First-principles data

SnPt2S2Te4, sheet / DFT-LDA / CBM depth below vacuum 4.42 eV
TiSnS4 in P2/m, No. 10, nanosheet, 1 monolayer / PBE+D3(BJ) / CBM depth below vacuum 6.30 eV
Ga3TeSe2, nanosheet / GGA-PBE / CBM depth below vacuum 4.02 eV
ordered Cd0.5Zn0.5Se(11-20) surface in P3m1, No. 156, t_film = 12.4 Å / r²SCAN+D3(BJ)-ATM / CBM depth below vacuum 4.05 eV
Al2AsSb in P3m1, (11-20) surface, 6.3 Å film / GGA-PBEsol / CBM depth below vacuum 4.59 eV
ordered GaAs0.8Sb0.2(11-20) surface in R3m, No. 160, t_film = 4.1 Å / GGA-PBE / CBM depth below vacuum 3.79 eV
1T-tin(IV) selenide in P-3m1, No. 164, nanosheet, 1 monolayer / PBE+D3 / CBM depth below vacuum 5.22 eV; vs experimental value: SnSe2 (P-3m1): electron affinity = 5.18 eV (n-type)
ordered GeSe0.5Te0.5 in Pmc21, No. 26, nanosheet, 2 monolayers / r²SCAN+rVV10 (remark: doubtful: the cells may differ in a second way, such as a distortion that only some of them made, so their differences needn't come from the stated change) / CBM depth below vacuum 3.61 eV
hafnon (hafnium orthosilicate), (110) surface, t_film = 6.9 Å / DFT-LDA / CBM depth below vacuum 3.85 eV
LiP5(100) surface in Pna21, No. 33, t_film = 5.3 Å / HSE06 hybrid DFT / CBM depth below vacuum 3.64 eV
ordered Sn0.5Ge0.5O2(010) surface in Cmmm, No. 65, t_film = 6.6 Å / GGA-PBEsol / CBM depth below vacuum 6.38 eV
rutile-type zinc difluoride(110) surface, t_film = 6.8 Å / PBEsol+D3 / CBM depth below vacuum 4.63 eV